First-principles data

| crystal | symmetry | system | method | remark | D(E) averaged from about 0.4 eV below to about 0.4 eV above E_F [states/eV per atom] |
|---|---|---|---|---|---|
| orthorhombic Si₄C₃Ge | Amm2, no. 38 | neutral Si-site vacancy (next to 4 C), periodic cell with 48 atoms | DFT (PBEsol) | - | 0.167 |
| In4NPAs2 | P1 | O substituting for N, 1 in 4 | r2SCAN meta-GGA | doubtful: the average over energy may be far from the value at the Fermi level itself, and can even change the other way | 0.086 |
| trigonal Pd₂Te₂SeS | P3m1, no. 156 | I dopant on a Se site (site 2 of 2), 1 of 6 replaced | DFT-LDA | - | 0.481 |
| monoclinic AgCuAu₃Sn₃ | Pm, no. 6 | - | DFT (PBEsol) | - | 0.411 |
| Pd3Li | Pm-3m | In substituting for Li, 1 in 8 | revPBE | - | 0.843 |
| trigonal HfTiSSe₃ | P3m1, no. 156 | - | r2SCAN meta-GGA | - | 0.167 |
| WGeSi | I4mm | Al substituting for Si, 1 in 9 | DFT (PBEsol) | - | 0.215 |
| NaTl-type LiCd | Fd-3m | Hg substituting for Cd, 12.5% Hg | DFT (PBEsol) | - | 0.296 |
| orthorhombic ScNbSi | Fmmm, no. 69 | Al dopant on a Si site, 12.5% Al substitution | r2SCAN meta-GGA | - | 0.613 |
| orthorhombic Cu₅NiSn₂ | Pmm2, no. 25 | - | r2SCAN+rVV10 | - | 0.352 |
| Nb2S3Se | P3m1 | Ta substituting for Nb (site 4 of 4), 8.33% Ta | r2SCAN+D3(BJ)-ATM | doubtful | 0.659 |
| rhombohedral Hf₂CO | R3̄m, no. 166 | S dopant on a C site, 25% S substitution | optB86b-vdW | - | 0.328 |
| tetragonal Pt₅Rh₃ | I4/mmm, no. 139 | - | DFT-LDA | doubtful: the average over energy may be far from the value at the Fermi level itself, and can even change the other way | 1.552 |
| orthorhombic TiTaVMoSi₈ | Pmm2, no. 25 | - | DFT (PBE) | - | 0.477 |
| hexagonal Ni₄AlAs₃ | P6̄m2, no. 187 | Sn dopant on an Al site, 1 of 4 replaced | DFT (PBEsol) | - | 0.527 |
| monoclinic Si₅C₃Ge₂ | Cm, no. 8 | - | r2SCAN meta-GGA | - | 0.143 |
| cubic ScNbIr₆B | F4̄3m, no. 216 | - | DFT (PBE) | - | 0.420 |
| monoclinic Ag₂Au₃In₅ | Pm, no. 6 | - | DFT (PBEsol) | - | 0.332 |
| Fe₄S₂TeSe | - | two-dimensional (2D) nanosheet | WC | doubtful | 0.711 |
| rhombohedral BeGePAs | R3m, no. 160 | - | PBE+D3 | - | 0.093 |
| Fe3GeC | Pm-3m | - | LAK | - | 0.643 |
| trigonal Pt₃S₂Se₄ | P3̄m1, no. 164 | neutral S on the Se site (site 2 of 2), periodic cell with 36 atoms | PBE+D3(BJ) | - | 0.216 |
| tetragonal Pd₂Si | I4/mmm, no. 139 | Cd dopant on a Pd site, (001)-oriented, in-plane biaxial strain of +1.5%, 1 of 16 sites doped | MS2 | - | 0.471 |
| trigonal NbMo₂CN₂ | P3m1, no. 156 | neutral Mo-site vacancy (next to 6 N), periodic cell with 24 atoms | r2SCAN meta-GGA | - | 0.325 |